formula, system, theory, remark, "E_TS − E_IS, with the adsorbed reactant as initial state [eV]"
the reaction Ru(cymene)(tmm)* → Ru(CH2C(CH)CH2)(cymene)* + H* on Ru(0001) precovered with 7.5 NH per nm², "1.59 nm² cell, cymene: p-cymene, tmm: trimethylenemethane", RPBE//rev-vdW-DF2, "the layer has a lower arrangement that the search missed; the reactant is unbound in this method, so this means little", 1.60
CH₃C(CH)OH(ads) → CH₃C(C)OH(ads) + H(ads) on the Ir(100) surface, -, RPBE//rev-vdW-DF2, -, 0.64
the reaction Rh(PF3)2* → Rh(PF3)* + PF3* on Rh(100), -, rev-vdW-DF2, this method missed its lab check; a ligand is bound by another atom than usual; an earlier saddle may be higher, 0.10